Simulation summary

Q: What does DFT (LDA) give for monoclinic Au2Cd3Sc2 [C2/m] (remark: doubtful: it includes the strain energy of another functional's geometry)?
A: The formation energy from the elements is -0.5 eV/atom.

Q: What does DFT-PBEsol give for MnFe3Co [I4mm]?
A: The formation energy from the elements is 0.0 eV/atom.

Task: estimate the SOGGA result for orthorhombic Ag2AsF5O [Imm2].
Answer: formation energy from the elements -1.4 eV/atom

Task: estimate the PET-MAD-S 1.6 (machine-learned potential) result for tetragonal AlIrRhTi [I-4m2].
Answer: formation energy from the elements -1.1 eV/atom